{"compound": "Ag12Zn3Ga", "space_group": "P4/mmm", "system": "neutral Ag vacancy (site 4 of 5), 32-atom cell, from the pure elements", "method": "HSE", "remark": "doubtful: it includes the strain energy of another functional's geometry", "defect formation energy [eV]": 0.6}